crystal	space group	system	theory	remark	result	experimental value
wurtzite-derived beryllium silicon nitride	-	at a pressure of 10 GPa	PBEsol	without LO-TO splitting	highest phonon wavenumber at q = 0 (without LO–TO splitting) 963 cm⁻¹	-
InAl₂P₃	P3m1	+0.5% equibiaxial strain in (0001)	PET-MAD-S 1.6 (machine-learned potential)	-	elastic strain energy 0.530 meV atom⁻¹; mean in-plane normal stress in the tension-positive convention 0.776 GPa	-
NaKTl2Br4	Cmmm	-	r²SCAN	-	relative permittivity ε_r (electronic contribution, averaged over directions) 3.690; n_∞ (orientational average) 1.921	-
Ni₃Al (trinickel aluminide)	I4/mmm	-	r²SCAN	-	computed bandgap 0.00 eV	Ni3Al (Cu3Au type, Pm-3m): band gap 0 eV (a metal, no gap)
MnCr₂Se₄	P-1	-	PBEsol+SOC	-	highest spin magnetic moment among all atomic sites 3.838 Bohr magnetons; largest single-atom μ_orb (magnitude) 0.020 Bohr magnetons	-
CsAuZrF₆	C2	-	r²SCAN	-	volume 22.0 Å3/atom	-
Sc₂ZnSiO₆	R3	-	rigid-ion Morse (force field)	-	second-order elastic constant C44 62.77 GPa; Hill-averaged Poisson ratio 0.281; isotropic aggregate V_P 7.843 km/s; transverse elastic wave velocity in the polycrystal 4.328 km/s; Debye temperature from elastic constants 656.9 K	-
Sn3Si6C	Imm2	-	vdW-DF2	-	volume 24.3 Å3/atom	-